First-principles data

r2SCAN meta-GGA predicts that CeIn2WO8 (Cmmm) has an electron DOS mass mde of 37 m_e, an effective density of states in the conduction band at room temperature of 5.7e+21 per cm³, an energy offset of the second conduction band from the first of 0.01 eV, a mh of 1.1 m_e, a hole DOS mass mdh of 3.8 m_e and an effective valence band density of states (300 K) of 1.9e+20 per cm³.